DFT results

1. Pca2₁ HfO<sub>2</sub> with 6.25% Lu on cation sites, compensated by vacancies on 1.56% of O sites, (111) layer under equibiaxial strain of 0%, one Hf<sub>30</sub>Lu<sub>2</sub>O<sub>63</sub> special quasi-random cell, domain-wall-free polarization reversal through the tetragonal phase: r²SCAN (remark: the same calculation in r2SCAN+rVV10 missed its lab check; real films switch at far lower fields) intrinsic coercive field for forward switching, from the steepest slope of the energy path 15.0 MV/cm, backward intrinsic coercive field (maximum-slope estimate from the switching path) 14.3 MV/cm
2. polar orthorhombic (Pca21) HfO2 with Sr on 6.25% of the cation sites and compensating vacancies on 3.12% of the O sites, with the dopants filling adjacent cation planes in turn, normal to the polar phase's c axis, stress-free, Hf30Sr2O62 cell, uniform polarization reversal with the polar and spacer layers swapping roles: r²SCAN (remark: the same calculation in r2SCAN+rVV10 missed its lab check; real films switch at far lower fields) intrinsic coercive field for forward switching, from the steepest slope of the energy path 12.6 MV/cm, backward intrinsic coercive field (maximum-slope estimate from the switching path) 9.0 MV/cm
3. polar orthorhombic (Pca21) ZrO2 with Sn on 6.25% of the cation sites, (111) film at 0% biaxial strain, one quasi-random Zr30Sn2O64 cell, uniform polarization reversal with the polar and spacer layers swapping roles: r²SCAN (remark: the same calculation in r2SCAN+rVV10 missed its lab check; real films switch at far lower fields) intrinsic coercive field for forward switching, from the steepest slope of the energy path 9.5 MV/cm, backward intrinsic coercive field (maximum-slope estimate from the switching path) 9.5 MV/cm
4. cation-codoped polar orthorhombic ZrO<sub>2</sub> containing Sc (12.5% of cation sites) and Mo (6.25% of cation sites), stress-free, single Zr<sub>26</sub>Sc<sub>4</sub>Mo<sub>2</sub>O<sub>64</sub> special quasirandom structure, collective polarization reversal through the nonpolar tetragonal intermediate: PBEsol (remark: the same calculation in r2SCAN+rVV10 missed its lab check; real films switch at far lower fields) intrinsic coercive field for forward switching, from the steepest slope of the energy path 7.3 MV/cm, backward intrinsic coercive field (maximum-slope estimate from the switching path) 7.0 MV/cm
5. polar orthorhombic (Pca21) Hf0.25Zr0.75O2 with Gd on 6.25% of the cation sites and compensating vacancies on 1.56% of the O sites, stress-free, one quasi-random Zr23Hf7Gd2O63 cell, uniform polarization reversal through the tetragonal structure: r²SCAN (remark: the same calculation in r2SCAN+rVV10 missed its lab check; real films switch at far lower fields) intrinsic coercive field for forward switching, from the steepest slope of the energy path 9.0 MV/cm, backward intrinsic coercive field (maximum-slope estimate from the switching path) 6.2 MV/cm
6. polar orthorhombic (Pca21) ZrO2 with N on 3.12% of the anion sites and compensating vacancies on 1.56% of the O sites, (001) film at +2% biaxial strain, Zr32O61N2 cell, uniform polarization reversal with oxygen crossing the cation planes, through Pbcm: LDA (remark: the same calculation in r2SCAN+rVV10 missed its lab check; real films switch at far lower fields) intrinsic coercive field for forward switching, from the steepest slope of the energy path 15.7 MV/cm, backward intrinsic coercive field (maximum-slope estimate from the switching path) 14.7 MV/cm
7. Pca2₁ Hf<sub>0.5</sub>Zr<sub>0.5</sub>O<sub>2</sub> with 6.25% Er on cation sites, compensated by vacancies on 1.56% of O sites, film orientation (111), biaxial strain -2%, one Hf<sub>15</sub>Zr<sub>15</sub>Er<sub>2</sub>O<sub>63</sub> SQS, switching path: uniform, polar ↔ spacer layer swap: r²SCAN (remark: the same calculation in r2SCAN+rVV10 missed its lab check; real films switch at far lower fields) intrinsic coercive field for forward switching, from the steepest slope of the energy path 8.2 MV/cm, backward intrinsic coercive field (maximum-slope estimate from the switching path) 7.0 MV/cm
8. (Ca, Ge)-codoped w-AlN with Ca on 4.17% and Ge on 4.17% of cation sites, unstressed, one Al<sub>44</sub>Ca<sub>2</sub>Ge<sub>2</sub>N<sub>48</sub> SQS, uniform polarity inversion across the flat-layer hexagonal state: r²SCAN+rVV10 (remark: this method missed its lab check; real films switch at far lower fields) intrinsic coercive field for forward switching, from the steepest slope of the energy path 32.6 MV/cm, backward intrinsic coercive field (maximum-slope estimate from the switching path) 32.9 MV/cm